SnSc2Te4, 2D slab | DFT-LDA | computed lowest direct bandgap: 0.806 eV
6H-SiC | GLLB-SC | computed lowest direct bandgap: 4.443 eV [measured: SiC (cubic, F-43m): smallest direct gap 6.0 eV (300 K)]
Cu2GaAlS4 (space group I-4), on the lattice of Cu2GaAlSe4 | DFT-LDA | computed lowest direct bandgap: 0.624 eV
BSb, 2D slab, both in-plane lattice constants changed by +2.4% | HSE06 hybrid DFT | computed lowest direct bandgap: 0.646 eV